Calculated properties

| Formula | Case | Method | Remark | Result |
|---|---|---|---|---|
| the aqueous cleavage of the Si-Si bond of Si(SiH3)2(OH)-SiH3 (a cluster model of silicon) by HF2⁻ | 2 further explicit waters, etchant at 1 mol/L, associative path | PBE0-D3(BJ)/SMD//B3LYP-D4 | this method missed its lab check | ΔG of the reactant complex vs. separated reactants (25 °C) 15.0 kJ mol⁻¹; ΔG‡(TS1) relative to separated reactants (Si–F formation + 2 H transfers, 25 °C) 62.5 kJ mol⁻¹; free-energy difference at 25 °C (first intermediate, an adduct, minus separated reactants) 42.5 kJ mol⁻¹; Gibbs free energy of TS2 (Si–Si bond cleavage) relative to the separated reactants at 25 °C 80.9 kJ mol⁻¹; free energy of intermediate 2, with the bond cleaved and a new group on the centre, relative to the isolated reactants at 25 °C 75.2 kJ mol⁻¹; relative free energy of the product complex (PC) at 25 °C, with the sum of the isolated reactants set to zero -60.9 kJ mol⁻¹ |
| Br-passivated 2×1 Si(100) surface with each dimer atom capped by a single Br | one impact of a neutral 25 eV Ar atom, incident along the normal, on a line that passes 0.93 Å from Br 2.1 Å above the top and 0.70 Å from Si at the top, slab at 0 K, depths below the host's highest atom, negative above it | r2SCAN molecular dynamics | one trajectory, not a mean | kinetic energy (KE) of the bombarding particle after 1.2 fs 25.02 eV; kinetic energy (KE) of the bombarding particle after 7.1 fs 24.97 eV; kinetic energy (KE) of the bombarding particle after 13 fs 24.29 eV; kinetic energy (KE) of the bombarding particle after 19.2 fs 20.10 eV; kinetic energy (KE) of the bombarding particle after 26.8 fs 8.85 eV; kinetic energy (KE) of the bombarding particle after 28.6 fs 7.78 eV |